Simulation summary

When Gd replacing Ti in rutile (TiO₂) is calculated with DFT (r2SCAN), the shortest Gd–O separation, defect charge +1 is 2.13 Å, the gadolinium displacement from the lattice site in the +1 charge state is 0.58 Å, the shortest Gd–O separation, defect charge -1 is 2.15 Å and the gadolinium displacement from the lattice site in the -1 charge state is 0.31 Å.
We ran r²SCAN+rVV10 on Gd replacing Sn in romarchite (SnO) and found that its shortest Gd–O separation, defect charge +1 is 2.24 Å and its gadolinium displacement from the lattice site in the +1 charge state is 0.01 Å.
When Gd replacing Hf in monoclinic HfO₂ in P2₁/c is calculated with DD-RSH-CAM, the shortest Gd–O separation, defect charge +1 is 2.19 Å, the gadolinium displacement from the lattice site in the +1 charge state is 0.19 Å, the shortest Gd–O separation, defect charge -1 is 2.19 Å and the gadolinium displacement from the lattice site in the -1 charge state is 0.05 Å.
We ran DFT (r2SCAN) on Gd replacing Y in rhombohedral YOF in R3̄m and found that its shortest Gd–O separation, defect charge -1 is 2.28 Å, its gadolinium displacement from the lattice site in the -1 charge state is 0.07 Å, its shortest Gd–O separation, defect charge -2 is 2.27 Å and its gadolinium displacement from the lattice site in the -2 charge state is 0.13 Å.
When Gd replacing Si in quartz (SiO₂) in P3₂21 is calculated with hybrid DFT (HSE06), the shortest Gd–O separation, defect charge +3 is 2.08 Å, the gadolinium displacement from the lattice site in the +3 charge state is 2.47 Å, the shortest Gd–O separation, defect charge +1 is 2.11 Å, the gadolinium displacement from the lattice site in the +1 charge state is 1.57 Å, the shortest Gd–O separation, defect charge -1 is 2.10 Å and the gadolinium displacement from the lattice site in the -1 charge state is 0.27 Å.
When Gd on In's site in bixbyite In2O3 in Ia-3 (on the 24d site with 6 O neighbours at a mean 2.19 Å) is calculated with DD-RSH-CAM (remark: this charge state isn't settled), the shortest Gd–O separation, defect charge +2 is 2.23 Å, the gadolinium displacement from the lattice site in the +2 charge state is 0.18 Å, the shortest Gd–O separation, defect charge 0 is 2.24 Å and the gadolinium displacement from the lattice site in the 0 charge state is 0.02 Å.
When Gd replacing Si in ZrSiO₄ in I4₁/amd is calculated with DD-RSH-CAM, the shortest Gd–O separation, defect charge 0 is 2.06 Å, the gadolinium displacement from the lattice site in the 0 charge state is 0.56 Å, the shortest Gd–O separation, defect charge -1 is 2.03 Å and the gadolinium displacement from the lattice site in the -1 charge state is 0.04 Å.
We ran DFT (r2SCAN) on Gd replacing W in WO₃ in P2₁/c (remark: this charge state isn't settled) and found that its shortest Gd–O separation, defect charge -1 is 2.14 Å, its gadolinium displacement from the lattice site in the -1 charge state is 0.21 Å, its shortest Gd–O separation, defect charge -3 is 2.15 Å and its gadolinium displacement from the lattice site in the -3 charge state is 0.08 Å.
We ran DFT (r2SCAN) on Gd on Zn's site in ZnInGaO4 in R3m and found that its shortest Gd–O separation, defect charge +1 is 2.14 Å and its gadolinium displacement from the lattice site in the +1 charge state is 0.03 Å.